Calculated properties

Formula & Symmetry & Case & Theory & Remark & Result \\
\hline
Ge$_2$SiC & Pm & Si-site In (next to 3 C), 1-in-6 replacement & DFT (PBEsol) & doubtful: the average over energy may be far from the value at the Fermi level itself, and can even change the other way & density of states within about 0.4 eV of the Fermi level 0.094 states/eV per atom \\
HfMnIrRh & F$\bar{4}$3m & - & HISS & - & net moment 1.25 μB/atom \\
Cd2SnO4 & Pbam & Si substituting for Cd, 1 in 8 & hybrid DFT (HSE06) & - & calculated widest gap near the Fermi level 1.044 eV; calculated gap between filled and empty levels 0.000 eV \\
Ba$_4$Au$_5$Ge$_3$ & Cm & - & DFT (r2SCAN) & - & lattice constant a 12.05 Å; lattice constant b 4.674 Å; lattice constant c 11.70 Å \\